Simulation summary

When molybdenum on the aluminum site in wurtzite AlN in P63mc (charge -1, spin 2, about C1 symmetry, nucleus: N with 3 Al at 1.82 to 1.84 Å and 1 Mo at 2.18 Å, 2.18 Å from the atom with the most spin) is calculated with r²SCAN on HSE06 geometries (remark: in a test radical the isotropic part was over 25% off the all-electron value), the ¹⁴N Fermi contact hyperfine constant is 3.19 MHz and the nitrogen-14 anisotropic hyperfine parameter (A∥ − a)/2 is -0.41 MHz.

We ran DD-PBE0 on HSE06 geometries on a vacancy of B next to interstitial H in BN in F-43m (charge -1, spin 1/2, about Cs symmetry, nucleus: N with 3 B at 1.48 to 1.50 Å, 2.77 Å from the atom with the most spin, mean of 2 alike) and found that its ¹⁴N Fermi contact hyperfine constant is 9.26 MHz, its nitrogen-14 anisotropic hyperfine parameter (A∥ − a)/2 is 4.52 MHz, its e²Qq/h (¹⁴N) is -2.41 MHz and its ∫(ρ↑ − ρ↓) dV over the atom's Voronoi cell is 0.078 electrons.